1. BaSc2ZrO6 (P21/c): PBE m_e* 1.12 m_0
2. Cu2LiNaSe2 (P4mm, No. 99), -3% [001] uniaxial strain: MACE-MPA-0 (machine-learned potential) lowest zone-centre optic mode frequency (negative when imaginary) 63.32 1/cm